DFT results

Calculations on p-type transport in monoclinic lithium stannate (C2/c, No. 15) with r2SCAN + spin-orbit coupling yield a S at carrier concentration 1e+18 cm⁻³ and T = 300 K of 792 μV K⁻¹, a S at carrier concentration 1e+19 cm⁻³ and T = 300 K of 594 μV K⁻¹, a S at carrier concentration 1e+20 cm⁻³ and T = 300 K of 396 μV K⁻¹ and a S at carrier concentration 1e+21 cm⁻³ and T = 300 K of 204 μV K⁻¹.